DFT results

| Formula | Case | Method | Remark | Reaction energy [eV] |
|---|---|---|---|---|
| an As dangling bond (backed by one As, one Ga and one In) near the interface of Al2O3 on As-terminated In0.5Ga0.5As(001) | 1.4 Å into the In0.5Ga0.5As from interface 2, the lower As-terminated (001) face of In0.5Ga0.5As against Al2O3, total charge 0, reaction: As-H + H′2 → As-H′ + HH′ | r2SCAN+rVV10 | one path at one site in one model; an end point may not be fully relaxed; the path dips below its start; not checked against measurements | 0.00 |
| a Ge dangling bond (backed by two Ge and one Si) near the interface of SiO2 on relaxed Si0.25Ge0.75(001) | 0.5 Å into the Si0.25Ge0.75 from interface 2, total charge 0, reaction: Ge• + HCl → Ge-Cl + H | DFT-HSE06 | one path at one site in one model; not checked against measurements | 1.20 |
| non-defective Hf-O bond near the HfO2-on-Ge(001) interface | 1.8 Å into the amorphous HfO2 from interface 1, the upper (001) face of Ge against HfO2, total charge 0, reaction: among the atoms of Hf-O + H2O, a step that breaks Ge-Ge, O-Hf, O-Hf, Hf-O and O-H and forms Ge-O, Hf-O, Hf-O and O-H | HISS | one path at one site in one model; an end point may not be fully relaxed; the path dips below its start; not checked against measurements | -0.94 |
| SiO2/Si0.5Ge0.5(001) interface with the Si0.5Ge0.5 strained to Si | Si dangling bond (backed by two Si and one Ge, a model of the Pb1 centre) near the interface, 1.0 Å into the Si0.5Ge0.5 from interface 1, total charge 0, reaction: Si• + HCl → Si-Cl + H | r2SCAN+rVV10 | one path at one site in one model; not checked against measurements | 1.31 |
| near-interface regular Si–O bond, a-Y2O3 on a-SiO2 | 0.7 Å into the amorphous SiO2 from interface 1, total charge 0, reaction: among the atoms of Si-O + a free H atom, a step that breaks Y-O, Y-O and Si-O and forms Y-O, Y-O, Y-O and O-H | LC-ωPBE | one path at one site in one model; an end point may not be fully relaxed; may include a change elsewhere in the stack; not checked against measurements | -0.54 |